First-principles data

Within r2SCAN with HSE06 band edges, O on the Se site (OSe) in wurtzite BeSe is found to have an ε(0/-2) − E_v of 3.24 eV and an E_c − ε(0/-2) of 0.88 eV.